Calculations on ordered Ta₁.₅Nb₀.₅Se₈I in F222 with PBEsol yield an avg. distance from Nb to its 8 NNs of 2.650 angstrom.